DFT results

SnGeCSi₂ (space group Cm, no. 8) / DFT (PBEsol) (remark: doubtful: the cell and its end members may not have kept one structure) / SnGe₂Si₂–SnC₂Si₂ mixing energy (Cm endmembers as reference) 81.21 meV atom⁻¹
Sn₂GeC₃Si₄ (space group Cm, no. 8) / DFT (PBEsol) (remark: doubtful: the cell and its end members may not have kept one structure) / SnGe₂Si₂–SnC₂Si₂ mixing energy (Cm endmembers as reference) -70.63 meV atom⁻¹